Computed values

According to GGA-PBEsol, Au (space group Im-3m) has a density of states within about 0.2 eV of the Fermi level of 0.295 states/eV per atom and a mean Fermi velocity of 13.63 10⁵ m/s.
According to GGA-PBE, CdZnNF (space group P3m1) has a density of states within about 0.2 eV of the Fermi level of 0.198 states/eV per atom and a mean Fermi velocity of 2.859 10⁵ m/s.